DFT results

| crystal | case | theory | remark | mean initial-state ΔEB(O 1s) relative to the same atoms with no defect [eV] |
|---|---|---|---|---|
| amorphous form of InGaZnO4 | 10 non-hydroxyl O atoms (those within 4 Å of the defect) at interstitial H (charge +1; as a hydroxyl; nearest metals Ga at 2.4 Å, Zn at 2.5 Å, Zn at 2.7 Å, Zn at 2.8 Å and Ga at 3.0 Å) | DFT-r2SCAN | not checked against measurements; a learned potential made the glass; without the cell's charged background, about 0.2 eV higher per unit of positive charge | 0.15 |